Simulation summary

At the PBEsol on r²SCAN+rVV10 geometries level, a freestanding SnO2 thin film with (001) surfaces and 10 cation layers derived from the orthorhombic α-PbO2-type structure (Pbcn) (clean slab, indexed to a 4.7 × 5.7 × 5.2 Å bulk cell) (remark: not checked against measurements) shows a surface energy (mean of both faces) of 1.51 J/m2, an energy relative to the bulk rutile (P42/mnm) phase of 297.5 meV per cation, an energy of the crystal that it was cut from relative to the bulk rutile (P42/mnm) phase of 42.4 meV per cation and a magnitude of the difference between its faces' vacuum levels of 0.00 eV. According to r²SCAN, an O atom (bonded to 3 Ga at 1.85 to 1.90 Å) in amorphous-phase Ga2O3 (defect-free, melt-quenched sample 6) (remark: such values missed their lab check; a learned potential made the glass) has a quadrupole coupling C_Q of ¹⁷O of 5.40 MHz and a field-gradient asymmetry η of 0.34. According to r²SCAN+rVV10, N2O adsorbed on fluorinated bixbyite Y2O3(111), with 3.1 bridging F per nm² (coverage 0.52 per nm², intact) has a net Bader charge on the adsorbate of -0.01 e and a vacuum level shift on adsorption of -0.06 eV. At the transition-state theory on r²SCAN+rVV10 level, the reaction H* + H* → H2(g) (recombinative desorption) at neighbouring atoms of two dimers in one row (Ge-H and Ge-H) on hydrogen-covered germanium (001)-2×1 surface with its in-plane lattice parameter changed by −1.5% (periodic surface cell, 2.48 nm²) (remark: this method missed its lab check on barriers) shows a log10 of the rate constant of crossing the barrier in s⁻¹ (300 °C) of -0.1, a log10 of the rate constant of crossing the barrier in s⁻¹ (400 °C) of 2.1 and a log10 of the rate constant of crossing the barrier in s⁻¹ (500 °C) of 3.7. According to r²SCAN, Ag diffusion along the coincidence interface of Cu(111) with bcc Ta(110) (matched at 14:10 surface cells, rotated by 10.2°, Ta strained by 3.1% and -2.7%) (remark: this method missed its lab check; an idealized interface) has an activation energy including any defect formation (along [-101]) of 1.53 eV, an activation energy including any defect formation (along [1-21]) of 1.53 eV, an activation energy in the easiest direction minus the bulk's of -0.27 eV and an activation energy in the easiest direction minus the bulk's, plus the segregation energy of -0.44 eV. At the ωB97M-V//r²SCAN+rVV10 level, the reaction Hf(HCOO)2* + 2 F* → Hf vacancy + HfF2(HCOO)2(g) at a top Hf atom (originally bonded to 6 F) on amorphous form of HfOF2 (1.39 nm^2 surface supercell) (remark: not checked against measurements; a state may be metastable; one site of one small amorphous model) shows a desorption energy of the etch product of 4.16 eV. According to LDA, ZrO2 with the monoclinic P21/c structure and dual cation substitution by Ca (3.12%) and W (3.12%) (zero external stress, random alloy modelled by one Zr30CaWO64 SQS) (remark: not checked against measurements) has a mean optical permittivity of 5.35. At the r²SCAN level, mode I cleavage on (110) in barium zirconate [Pm-3m, No. 221] (cubic perovskite, symmetric cleavage that splits one layer's atoms between the two halves, both faces O-terminated) (remark: this cut was chosen for its relaxed work, and a flat one may break fewer bonds) shows a density of broken bonds of 32.0 per nm². At the PBEsol level, a single manganese atom on the (211) face of tungsten (remark: the same calculation in r2SCAN+rVV10 missed its lab check on metal adatoms) shows an adsorption energy from the free atom (negative if bound) of -4.421 eV. At the PBEsol on HSE06 geometries level, a nearest-neighbor Y_Al–H_i pair in α-alumina (charge 0, spin 1/2, about C1 symmetry, nucleus: Al with 6 O at 1.87 to 1.97 Å and 1 H at 1.91 Å, 1.91 Å from the atom with the most spin) (remark: this charge is never the stable one; the isotropic part lacks core polarization) shows an isotropic ²⁷Al hyperfine coupling a of -16.6 MHz and an axial ²⁷Al hyperfine coupling b (A∥ = a + 2b) of 3.45 MHz. According to rev-vdW-DF2, SiH3Cl on Si-terminated CoSi2(111) with a preadsorbed CH2CHCH2 density of 6.3 × 10¹⁴ cm⁻² (cell cross-section 1.12 nm^2) (remark: this method missed its lab check on clean surfaces; the surface itself rearranges; the search may have missed a lower arrangement of the layer) has an adsorption energy (negative if bound) of -0.34 eV and a change in adsorption energy from the clean surface (positive if weaker) of -0.05 eV. At the r²SCAN ΔSCF on r²SCAN+rVV10 geometries level, a Cl atom (bonded to Si) of intact adsorbed SiHCl3 on clean (111) surface of aluminum (θ = 0.91 nm⁻²) (remark: not checked against measurements; partly dissociated, with a bond stretched by over 18%; at best metastable, as a reacted form is lower) shows an initial-state part of the Cl 2p3/2 shift (relative to Cl bonded to Si in gaseous SiHCl3, after adding the adsorbate-free surface's work function) of -1.04 eV. According to r²SCAN on r²SCAN+rVV10 geometries, Ta replacing Hf together with N replacing O, at the 180° domain wall on (100) in polar orthorhombic HfO2 (Pca2₁) (tetragonal pattern inverted, polar layers in register, defect in charge state 0 at (0, 0, 0) and (0.25, -0.25, 0.25) (non-polar parent cell), 3-fold O site, wall coverage 1 per 51 Å²) (remark: not checked against measurements) has a size of its energy difference between the two domains of 0.002 eV. At the PBEsol on HSE06 geometries level, a nearest-neighbor P_In–P_In pair in indium phosphide (charge +1, spin 1/2, about C1 symmetry, nucleus: In with 4 P at 2.54 to 2.61 Å, 6.35 Å from the atom with the most spin) (remark: this charge is never the stable one; the isotropic part lacks core polarization) shows an isotropic ¹¹⁵In hyperfine coupling a of 109 MHz and an axial ¹¹⁵In hyperfine coupling b (A∥ = a + 2b) of 5.05 MHz. According to r²SCAN on r²SCAN+rVV10 geometries, a free-standing (10-10) film of 6 cation layers cut from wurtzite (P63mc) AlN (3×2 cell, bare, doped with 1 La for Al per 92 Å² cell, dopants in the outermost cation layer) (remark: not checked against measurements) has a solution energy (taking up rock-salt LaN and giving off wurtzite AlN) of -1.311 eV per La and a change on doping in the vacuum-level step (face near the dopants minus far face) of -1.11 eV. At the optB88-vdW//rev-vdW-DF2 level, decomposition of Si3H8* to SiH3SiH2* + SiH3* on t-WSi2(112) with Si termination and a precoverage of 12.9 O/nm² (cell cross-section 1.24 nm^2) (remark: the same calculation in rev-vdW-DF2 missed its lab check on clean surfaces' barriers; the surface itself rearranges; it may split as it lands; the layer rearranges into a higher form than its reference, and a lower one may exist; may include a further rebuilding of the surface; a lower path may have been missed; no saddle, and the path may rise further) shows an energy of the proposed path's top above the adsorbed reactant of 3.30 eV. At the PW6B95-D3(BJ)//ωB97X-D3(BJ) level, the reactant complex of the gas-phase ligand exchange Al(CH3)2Cl + Al(N(CH3)2)3 → Al(N(CH3)2)(CH3)2 + Al(N(CH3)2)2Cl (singlet state) (remark: not checked against measurements) shows an enthalpy at 298 K relative to the separated reactants of -150.1 kJ/mol. At the r²SCAN level, SnS-structured SnS in the monolayer limit (at +2% strain along the zigzag axis with the other axis held, in a form that is relaxed from a start with the two planes slid opposite ways, and the metals close together between the chalcogens, on the polar form's lattice) (remark: not checked against measurements) shows an energy relative to the polar form of 313.36 meV per 4-atom cell. At the HSE06 ΔSCF on r²SCAN geometries level, Cl on O's site next to La on Zr's site in monoclinic ZrO2 [P21/c] (charge 0, on the O site with 3 Zr at 2.05 to 2.16 Å, atom: Zr with 6 O at 2.05 to 2.30 Å and 1 Cl at 2.46 Å, 2.5 Å from the defect) (remark: such values missed their lab check, which had only other elements) shows a core-level Zr 3d binding-energy shift (relative to the perfect crystal) of 0.03 eV. At the optB88-vdW//rev-vdW-DF2 level, atomic I adsorbed on Ru/Si-terminated CsCl-type RuSi(110) precovered with 16.5 Ru per nm² (cell cross-section 0.97 nm^2) (remark: the same calculation in rev-vdW-DF2 missed its lab check on clean surfaces; the program warned about an electronic state) shows an adsorption energy (negative if bound) of -3.63 eV and a change in adsorption energy from the clean surface (positive if weaker) of -0.96 eV. According to rev-vdW-DF2, an ordered monolayer of the phosphonic acid C4H11O3P (R-PO(OH)2 → RPO3H* + ½ H2, R = butyl) on bare Nb(110) (5.21 molecules per nm², 2 per cell) has a number of gauche bonds in the tails of 0 per cell, a mean number of bonds to the surface of 3.5 per molecule and a mean bond length from the molecule's O to the surface's Nb of 2.34 Å. According to B3LYP-D4/C-PCM, In–N bond cleavage in InCl2(H2O)-NHIn(OH)2(H2O) (a cluster model of InN) by HF in aqueous solution (extra explicit waters: 3, etchant: 1 M, path: new group binds to the metal first) (remark: this method missed its lab check; the metal has fewer neighbors than in many solids, so may react far more easily than its film; the metal may hold too few waters; ωB97M-V's barriers on metals are below measured ones; forms with a further bridge, which can be much lower, were left out) has a Gibbs energy rise at 25 °C (between the two points that set ωB97M-V's barrier) of 69.1 kJ/mol. According to DD-RSH-CAM, Al on Mg's site in Mg3CdTe4 [P-43m] (an ordered alloy) (remark: this method missed its lab check) has a highest stable charge of 1 e and a lowest stable charge of -1 e. At the HISS level, V_Cd in cadmium telluride (spin-polarized, total moment 0 μB at charge state 0 and 1 μB at charge state -1) (remark: one charge is never the lowest (negative U); one vibration describes it poorly; from an extrapolated curve; such values missed their lab check) shows a Huang Rhys factor (charge 0, from the geometry of charge -1) of 74. According to PBEsol on r²SCAN geometries, Na on Hf's site in amorphous Hf41Si11N48 (mean over sites) (remark: not checked against measurements; a learned potential made the glass; only 2 sites gave a value; sites were chosen for an easy hop of the host's atom) has a barrier to hop into a neighbouring Hf vacancy of 0.32 eV and an activation energy of the vacancy hop relative to Hf's own (barrier difference less binding) of -0.95 eV. At the r²SCAN ΔSCF on r²SCAN+rVV10 geometries level, an N atom (bonded to 2 H and C, and to Ru of the surface) of intact adsorbed EtNH2 on clean RuAl(110) surface (θ = 1.00 nm⁻²) (remark: its lab check passed, but had no case like this) shows a core-level N 1s binding energy (from the Fermi level, calibrated to one measured line) of 399.99 eV. At the HSE06 on r²SCAN geometries level, a Zn atom (bonded to 4 O; 2.47 Å from the defect) at an O vacancy with one H 2.5 Å away (charge -1; as H on metal; the missing O was bonded to 1 Ga and 3 Zn; the metals nearest to the vacant site are Ga at 1.6 Å, Zn at 1.6 Å, Zn at 1.7 Å, Zn at 2.5 Å and Ga at 3.2 Å) in a-Ga-Zn-O (cation ratio Ga:Zn = 1:5) (remark: such values missed their lab check; a learned potential made the glass; metals trap two of the electrons, and in HSE06 such forms are almost never as stable as charge +1) shows a quadrupole coupling C_Q of ⁶⁷Zn of 33.2 MHz. According to HSE06, a Ge vacancy near the interface of pseudomorphic Ge on Si(001) (5.1 Å from interface 1 into the Ge, bonded to 4 Ge atoms) (remark: one site in one model; this method missed its lab check) has an effective correlation energy U (charge -1) of 0.21 eV. At the HSE06 on r²SCAN geometries level, a Zn atom (bonded to 4 O; 3.73 Å from the defect) at an O vacancy with one H 3.7 Å away (charge -1; as H on metal; the missing O was bonded to 1 In, 1 Ga and 2 Zn; the metals nearest to the vacant site are Ga at 1.2 Å, Ga at 1.7 Å, Ga at 2.8 Å, Zn at 3.0 Å and In at 3.3 Å) in InGaZnO4 (amorphous, quench rate = 3 K/ps) (remark: such values missed their lab check; a learned potential made the glass; it may ionize in a larger cell; metals trap two of the electrons, and in HSE06 such forms are almost never as stable as charge +1) shows a quadrupole coupling C_Q of ⁶⁷Zn of -22.7 MHz. At the harmonic transition-state theory on optB88-vdW//rev-vdW-DF2 level, the reaction Co(tmeda)Cl2* → Co(CH3N(CH2)CH2CH2N(CH3)CH3)Cl2* + H* on Co/Si-terminated CoSi(100) precovered with 2.6 N(CH3)2 per nm² (1.56 nm² cell, tmeda: tetramethylethylenediamine) (remark: the same calculation in rev-vdW-DF2 missed its lab check on clean surfaces' barriers; the barrier may be far too high, as the path may not begin at the reactant's lowest pose; any barrier to entering the layer is left out; may be too fast, as any rise to the separated fragments isn't counted) shows a log10 of the reaction probability per collision from the gas (300 °C, if the layer doesn't block it) of -2.2. According to ωB97M-V/C-PCM//B3LYP-D4, the aqueous cleavage of the Si-H bond of SiH-H on an edge of a ten-atom cage cut from silicon and capped with H, as on a (100) face (a cluster model of silicon) by acid hydrolysis with H3O⁺ (explicit solvation by 3 extra waters, 1 molar etchant, direct channel, not via an adduct) (remark: this method missed its lab check; probably too high, as the hydronium must stay beside the bond) has a Gibbs energy of the reactant complex relative to the separated reactants (25 °C) of 43.0 kJ/mol, a Gibbs energy of the transition state relative to the separated reactants (Si-O forms, Si-H breaks and 2 H transfers, 25 °C) of 140.6 kJ/mol and a Gibbs energy of the product complex relative to the separated reactants (25 °C) of -3.8 kJ/mol. At the HSE06 on r²SCAN geometries level, an O atom (bonded to 1 In, 2 Ga and 1 Zn at 1.88 to 2.54 Å) in non-crystalline In–Ga–Zn oxide with [In]:[Ga]:[Zn] = 2:3:1 (defect-free, melt-quenched sample 7) (remark: such values missed their lab check; a learned potential made the glass) shows a quadrupole coupling C_Q of ¹⁷O of -2.18 MHz.